Computed values

Compound & Case & Method & Result \\
\hline
third intermediate in the aqueous oxidation of the Ge-Te bond of GeH2(OH)-TeGeH3 (a cluster model of GeTe) by H2O2 & 3 further explicit waters, etchant at 1 mol/L, multistep oxidation; at this point: with the bond whole after the oxidant has split & B3LYP-D4/C-PCM & Ge-Te distance (bond to the leaving group) 2.712 Å \\
second transition state in the aqueous oxidation of the Ge-Te bond of GeH2(OH)-TeGeH3 (a cluster model of GeTe) by H2O2 & 3 further explicit waters, etchant at 1 mol/L, multistep oxidation; at this point: 2 H transfers & B3LYP-D4/C-PCM & Ge-Te distance (bond to the leaving group) 2.685 Å; magnitude of the imaginary frequency 926 cm-1 \\